Compound & Space group & Case & Theory & Remark & Result \\
\hline
InGaZnO4 (amorphous, low density, 5.24 g/cm³) & - & Ga atom (bonded to 4 O at 1.79 to 1.89 Å), sample 3, generated by quenching, no defect introduced & HSE06 on r²SCAN geometries & such values missed their lab check; a learned potential made the glass & ⁷¹Ga QCC (C_Q) 15.0 MHz \\
α-quartz silicon dioxide & P3221 & (Al(Si)–Al(Si)) defect complex, charge -1, spin 1/2, about C1 symmetry, nucleus: Si with 4 O at 1.58 to 1.63 Å, 3.59 Å from the atom with the most spin & PBEsol on HSE06 geometries & the isotropic part lacks core polarization & ²⁹Si Fermi contact term 3.72 MHz; silicon-29 dipolar hyperfine coupling constant (A∥ − A_iso)/2 -0.50 MHz \\
silicon-doped tetragonal-phase Hf0.5Zr0.5O2 (P42/nmc), doping level 18.8% of cation sites & - & zero pressure, one Hf13Zr13Si6O64 SQS & HSE06 on r²SCAN+rVV10 geometries & the same calculation in r2SCAN+rVV10 missed its lab check; the monoclinic phase is strongly distorted; the tetragonal cell is distorted, and is tetragonal only on average & ΔE vs. monoclinic (P2_1/c) -17.2 meV per formula unit \\
free-standing brookite TiO2(100) slab with 6 cation layers & - & indexing cell 9.2 Å × 5.4 Å × 5.1 Å, O-to-NH substitution density of 1 per 28 Å² per side & r²SCAN+rVV10 & not checked against measurements & average bond length in cation layer 1 from the surface (averaged over both surfaces) 1.873 Å; average bond length in cation layer 2 from the surface (averaged over both surfaces) 1.942 Å; average bond length in cation layer 3 from the surface (averaged over both surfaces) 1.944 Å \\